Compound	Space group	Case	Theory	Result
PtPdNi₂	C2/m	-	DFT (r2SCAN)	calculated Eg 0.00 eV
Lu2CoIn3	P63/mmc	+1.2% uniaxial strain along [0001]	DFT (PBEsol)	mean strain normal to the load axis -0.288 %